{"formula": "AuAg₂Sn₂", "sg": "Pmma", "xc": "PET-OMat-S (machine-learned potential)", "remark": "without LO-TO splitting", "top zone-centre optical mode [cm-1]": 158}
{"formula": "Sc₃ZnS", "sg": "Cmcm", "xc": "MACE-MPA-0 (machine-learned potential)", "remark": "without LO-TO splitting", "top zone-centre optical mode [cm-1]": 350}
{"formula": "Ac2HfN2Se2", "sg": "I4/mmm", "xc": "PBEsol", "remark": "without LO-TO splitting", "top zone-centre optical mode [cm-1]": 497}
{"formula": "Zr2MoGe2", "sg": "P4/mbm", "xc": "PET-OMAD-S (machine-learned potential)", "remark": "without LO-TO splitting", "top zone-centre optical mode [cm-1]": 294}
{"formula": "Pt3Cu5", "sg": "Cmmm", "xc": "PET-MAD-S 1.6 (machine-learned potential)", "remark": "without LO-TO splitting", "top zone-centre optical mode [cm-1]": 233}
{"formula": "Ag₂FeCuP₂O₈", "sg": "P4̄", "xc": "PET-OMat-S (machine-learned potential)", "remark": "doubtful: it relaxed to a cell whose proportions differ from the given one's by over 8%; without LO-TO splitting", "top zone-centre optical mode [cm-1]": 965}
{"formula": "CoIr2Zn", "sg": "P4mm", "xc": "LDA", "remark": "doubtful; without LO-TO splitting", "top zone-centre optical mode [cm-1]": 262}
{"formula": "KAg₂TlSe₂", "sg": "P3̄m1", "xc": "r2SCAN", "remark": "without LO-TO splitting", "top zone-centre optical mode [cm-1]": 151}
{"formula": "PdNi₅", "sg": "C2/m", "xc": "MACE-MPA-0 (machine-learned potential)", "remark": "without LO-TO splitting", "top zone-centre optical mode [cm-1]": 269}
{"formula": "Sb₂SSeTe", "sg": "C2/m", "xc": "vdW-DF2", "remark": "without LO-TO splitting", "top zone-centre optical mode [cm-1]": 187}
{"formula": "Sn₅S₃Te₂", "sg": "Immm", "xc": "PBEsol", "remark": "without LO-TO splitting", "top zone-centre optical mode [cm-1]": 204}
{"formula": "Y₄FeZn₃", "sg": "P4/mmm", "xc": "PBEsol", "remark": "without LO-TO splitting", "top zone-centre optical mode [cm-1]": 170}
{"formula": "YCr3Ni2", "sg": "P6/mmm", "xc": "PET-OMat-S (machine-learned potential)", "remark": "without LO-TO splitting", "top zone-centre optical mode [cm-1]": 281}
{"formula": "AlMo₃", "sg": "Fm3̄m", "xc": "PBEsol", "remark": "without LO-TO splitting", "top zone-centre optical mode [cm-1]": 331}
{"formula": "Zn₃Mg₂S₄Se", "sg": "I4̄m2", "xc": "SevenNet-l3i5+D3(BJ) (machine-learned potential)", "remark": "without LO-TO splitting", "top zone-centre optical mode [cm-1]": 388}
{"formula": "RbO₄Cl", "sg": "P4₂/nmc", "case": "on the lattice of CsO4Cl", "xc": "PBEsol", "remark": "without LO-TO splitting", "top zone-centre optical mode [cm-1]": 1079}
{"formula": "Nb₄W₂PtCu", "sg": "R3̄m", "xc": "PBEsol", "remark": "without LO-TO splitting", "top zone-centre optical mode [cm-1]": 206}
{"formula": "vacancy-ordered double perovskite rubidium hexachloroplatinate(IV)", "case": "+1% biaxial strain in the (001) plane", "xc": "r2SCAN", "remark": "without LO-TO splitting", "top zone-centre optical mode [cm-1]": 337}
{"formula": "SrCaO₄", "sg": "C2", "xc": "AM05", "remark": "without LO-TO splitting", "top zone-centre optical mode [cm-1]": 871}
{"formula": "V₁₁Co", "sg": "Immm", "xc": "PET-OMat-S (machine-learned potential)", "remark": "without LO-TO splitting", "top zone-centre optical mode [cm-1]": 284}
{"formula": "Gd₆CoTe₂", "sg": "P6̄2m", "xc": "MACE-MPA-0 (machine-learned potential)", "remark": "without LO-TO splitting", "top zone-centre optical mode [cm-1]": 138}
{"formula": "MnCo2Tl3", "sg": "P4/mmm", "xc": "PBEsol", "remark": "without LO-TO splitting", "top zone-centre optical mode [cm-1]": 172}
{"formula": "HfNb₃Mo₂Ge₄", "sg": "Amm2", "xc": "PET-OMat-S (machine-learned potential)", "remark": "without LO-TO splitting", "top zone-centre optical mode [cm-1]": 281}
{"formula": "Sn₃Ge₁₂Si", "sg": "R3m", "xc": "SevenNet-l3i5 (machine-learned potential)", "remark": "without LO-TO splitting", "top zone-centre optical mode [cm-1]": 341}